selenium disulphide (SeS$_{2}$) [C2], +1% biaxial strain in the (010) plane
functional: r²SCAN+rVV10
atomic volume: 26 Å³ per atom

V$_{2}$TaCrC$_{4}$ (vanadium tantalum chromium carbide) [C2/m]
functional: PET-OMat-S (machine-learned potential)
G$_{H}$: 163.9 GPa
VRH Young's modulus: 403.9 GPa
ν$_{VRH}$: 0.232
longitudinal sound velocity v$_{l}$ (polycrystalline): 7.519 km s⁻¹
transverse acoustic velocity v$_{T}$ in polycrystalline form: 4.443 km s⁻¹
Debye temperature derived from elastic moduli: 690.3 K

HfNb$_{3}$O$_{8}$ (hafnium niobium oxide) [Pmmm]
functional: r2SCAN
atomic volume: 12 Å³ per atom

Ni$_{7}$Si$_{4}$ (nickel silicide) [P-6m2], +3% biaxial strain in the (0001) plane, other dimensions held
functional: PET-OMat-S (machine-learned potential)
elastic strain energy: 29.69 meV/atom
⟨σ$_{∥}$⟩ (tension positive): 12.83 GPa

Zn$_{4}$Te$_{2}$SSe [C2], C2 order
functional: PBEsol
atomic volume: 24 Å³ per atom

Pd-Ni-Sn compound PdNiSn$_{2}$ [Pmc2$_{1}$], -3% uniaxial strain along [010]
functional: PBEsol
DOS near E$_{F}$ (about ±0.2 eV): 0.297 states/eV per atom
uniaxial stress (tension positive): -1.102 GPa

BiRuV$_{2}$O$_{6}$ (bismuth ruthenium vanadium oxide) [R3]
functional: WC
remark: not the ground state; doubtful: it includes the strain energy of another functional's geometry
formation energy from the elements: -1.6 eV atom⁻¹

SnGeSb$_{4}$Se$_{8}$ [Cm], +1.5% biaxial strain in the (010) plane
functional: PBEsol
elastic strain energy: 2.434 meV/atom
⟨σ$_{∥}$⟩ (tension positive): 1.037 GPa

Ba$_{2}$SrTi$_{3}$O$_{9}$ (barium strontium titanium oxide) [Cmmm], -2.4% uniaxial strain along [010]
functional: PBE
electron band mass: 0.59 m_e

Ca$_{4}$MoCr$_{3}$O$_{12}$ (calcium molybdenum chromium oxide) [P1]
functional: PBE+U
formation energy from the elements: -2.7 eV atom⁻¹

AgGaSeTe [I2$_{1}$2$_{1}$2$_{1}$]
functional: LDA
atomic volume: 26 Å³ per atom

Sc$_{2}$GaAlN$_{4}$ (scandium gallium aluminum nitride) [P3m1], at 3 GPa
functional: PBE
lowest optical-branch frequency at the BZ center (negative for an imaginary mode): 97.20 cm^-1

calcium titanium trioxide (CaTiO$_{3}$) [P4mm], on the lattice of PbTiO3
functional: PBE+SOC
remark: doubtful
directional harmonic mean hole mass ⟨1/m$_{h}$*⟩⁻¹: 1.481 m_e

Sc2YN3 [I4/mmm]
functional: PET-OMat-S (machine-learned potential)
C44: 138.7 GPa

Zr$_{3}$CN [R-3], +1.6% uniaxial strain along [0001], other dimensions held
functional: PBE
DOS near E$_{F}$ (about ±0.2 eV): 0.721 states/eV per atom

InScN$_{2}$ (indium scandium nitride) [P3m1]
functional: LDA
remark: doubtful: it includes the strain energy of another functional's geometry
formation energy from the elements: -1.1 eV atom⁻¹